With rev-vdW-DF2, we obtain for the band of the Si-O stretch of OH bonded to Si (mixed with the bend of OH bonded to Si; motion of the slab's own bonds; the higher in wavenumber of 2 such; 2 modes per cell) at the reacting site after the step O-Ru(C5H5)* + H2O + H2O → O-Ru(OH)* + CpH + H2O (earlier: RuCp2 binds at O-H and loses Cp as CpH) on low-cristobalite SiO2(101) (single-silanol coverage: 4.9 nm⁻²) (1.6 nm² per periodic cell) (remark: not checked against measurements; the product may have lower forms) an IR intensity per cell with the field normal to the surface of 74 km/mol.